formula  case  functional  remark  quadrupole coupling eQVzz/h of ³⁵Cl [MHz]
monoclinic ZrO2  Cl_O–Ta_Zr pair, charge -1, spin 1/2, on the O site with 3 Zr at a mean 2.09 Å, about C1 symmetry, nucleus: Cl with 1 Ta at 2.39 Å, 2 Zr at 2.45 to 2.60 Å and 3 O at 2.62 to 2.73 Å, part of the defect, 2.39 Å from the atom with the most spin  PBEsol on HSE06 geometries  this charge is never the stable one; the sign means little, as η is near 1  12.9